Calculations on Se (C2/c) (at 2 GPa) with rev-vdW-DF2 yield a cell parameter a of 13.41 Å, a b of 9.815 Å, a cell length c of 8.933 Å, a density of 5.037 g cm⁻³, an average distance from each atom to its closest neighbor of 2.373 Å and a distance from selenium to the closest atom in its first coordination shell of 2.365 Å. Experimentally, Se (metallic, P3121) at ambient pressure has a density of 4.79 g/cm³ (298 K).
Calculations on orthorhombic FeP₃O₇ (C222₁) with AM05 (remark: not the ground state; doubtful) yield an atomic volume of 9.9 Å3/atom.
With HSE06, we obtain for rhombohedral Lu₄Si₃GeO₁₄ (R3̄m) an atomic volume of 10.1 Å3/atom.
With PBEsol, we obtain for hexagonal Co₃N (nonmagnetic calculation) a mean density of states in a window of roughly ±0.2 eV centred on EF of 1.694 states/eV per atom and an energy difference ΔE relative to the calculation started from ferromagnetic (FM) order of 29.83 meV per Co atom.
Calculations on RbKNaAs (P63mc) with SOGGA yield a lowest optical phonon frequency at Γ (imaginary shown as negative) of 46.73 cm-1.
Calculations on rhombohedral Ag₃AsO₃ (R3c) (+1.5% equibiaxial strain in (0001), other strain components zero) with r²SCAN yield a theoretical band-gap energy of 2.10 eV.
Calculations on monoclinic Sn₃Si₂GeN₈ (Cm) with MVS yield a hole eff. mass (directional harmonic avg.) of 0.720 m₀.
Calculations on B19 VPt (ε_[100] = +2.4%, uniaxial) with PBEsol (remark: doubtful: the average over energy may be far from the value at the Fermi level itself, and can even change the other way) yield a mean density of states in a window of roughly ±0.2 eV centred on EF of 0.999 states/eV per atom.